Simulation summary

Task: estimate the SevenNet-l3i5 (machine-learned potential) result for LiScTi2O6 (R3).
Answer: energy of formation -3.0 eV/atom

Task: estimate the LDA result for Ru₄AgNi₂ (#44) (remark: doubtful: it includes the strain energy of another functional's geometry).
Answer: energy of formation 0.2 eV/atom

Q: What does HSE give for GaIr₇ (#225)?
A: The energy of formation is -0.1 eV/atom.

Task: estimate the r²SCAN result for Zn₂NiIr₂OsTa₂ (#21) (C222 order) (remark: doubtful: it includes the strain energy of another functional's geometry).
Answer: energy of formation -0.4 eV/atom

Task: estimate the r²SCAN result for ordered Hg₀.₄Cd₀.₆Te (#160).
Answer: energy of formation -0.4 eV/atom

Task: estimate the rev-vdW-DF2 result for CO₂ (#225).
Answer: energy of formation 2.1 eV/atom

Q: What does GGA-PBEsol give for TiFeNiZn (F-43m)?
A: The energy of formation is -0.3 eV/atom.

Task: estimate the LDA result for CrNaCs₂I₆ (#164) (remark: doubtful: it includes the strain energy of another functional's geometry).
Answer: energy of formation -1.3 eV/atom

Q: What does HSE give for Ga₄AlNAs₄ (#160)?
A: The energy of formation is -0.3 eV/atom.

Task: estimate the GGA-PBEsol result for Y₂SiWO₈ (#82).
Answer: energy of formation -3.1 eV/atom

Task: estimate the rev-vdW-DF2 result for V6RhPd (Pm-3) (remark: doubtful: it includes the strain energy of another functional's geometry).
Answer: energy of formation -0.2 eV/atom

Task: estimate the r²SCAN result for Ta2Ni7 (C2/m).
Answer: energy of formation -0.3 eV/atom

Task: estimate the vdW-DF-C09 result for TiLi₂Cl₆ (#162).
Answer: energy of formation -2.2 eV/atom

Task: estimate the r²SCAN result for NiCo₂Ge₃ (#123).
Answer: energy of formation 0.1 eV/atom

Task: estimate the TM result for TeSeO₄ (#2) (remark: doubtful: it includes the strain energy of another functional's geometry).
Answer: energy of formation -0.9 eV/atom

Q: What does r²SCAN give for VBiF₆ (#148)?
A: The energy of formation is -2.9 eV/atom.